PBEsol run on Co2PBr [P-6m2], -1.5% biaxial strain in the (0001) plane finished: ⟨v_F⟩ = 2.163 10⁵ m/s, strain energy = 4.793 meV per atom, avg. in-plane stress (+ = tension) = -3.634 GPa
PBEsol run on EuAu2Sn [Fm-3m], biaxially strained by +1.2% in the (110) plane finished: ⟨v_F⟩ = 3.191 10⁵ m/s, largest atomic spin magnetic moment = 6.607 μ_B, strain energy = 1.801 meV per atom, avg. in-plane stress (+ = tension) = 1.049 GPa
PBE run on MgHgBi [F-43m] (remark: doubtful) finished: ⟨v_F⟩ = 7.842 10⁵ m/s
PBE+U run on Co2NF [R3m] finished: ⟨v_F⟩ = 3.204 10⁵ m/s, largest atomic spin magnetic moment = 2.081 μ_B
LDA run on ordered Ga0.5Al0.5 [C2/m], (001)-plane biaxial strain: +3%, cell clamped out of plane finished: ⟨v_F⟩ = 12.78 10⁵ m/s
WC run on Ir3Pt [Pm-3m] (remark: doubtful) finished: ⟨v_F⟩ = 4.645 10⁵ m/s
rev-vdW-DF2 run on GaBNP [P-6m2] finished: ⟨v_F⟩ = 2.879 10⁵ m/s
LAK run on BAlNSb [R3m], pressure: 4 GPa (remark: doubtful) finished: ⟨v_F⟩ = 11.67 10⁵ m/s
PBE run on AuCu3-type YSn3 [Pm-3m] (remark: doubtful) finished: ⟨v_F⟩ = 7.281 10⁵ m/s
revPBE run on HfTaN2 [P-6m2] (remark: doubtful) finished: ⟨v_F⟩ = 4.808 10⁵ m/s
LDA run on CdGeP2 [R3m], biaxially strained by +1.5% in the (0001) plane (remark: doubtful) finished: ⟨v_F⟩ = 3.624 10⁵ m/s
revPBE+SOC run on hcp La [P63/mmc], +3% biaxial strain in the (0001) plane finished: ⟨v_F⟩ = 3.633 10⁵ m/s
PBE run on simple cubic Sb finished: ⟨v_F⟩ = 15.84 10⁵ m/s
LDA run on NiBN2 [P-6m2] (remark: doubtful) finished: ⟨v_F⟩ = 3.625 10⁵ m/s
r2SCAN run on PtAgCuNi [Pmmm], on the lattice of PtAgCuAl finished: ⟨v_F⟩ = 3.544 10⁵ m/s, spin polarization ratio near the Fermi energy = -51.25 %, largest atomic spin magnetic moment = 0.601 μ_B
LDA run on TaN [P63/mmc] (remark: doubtful) finished: ⟨v_F⟩ = 4.981 10⁵ m/s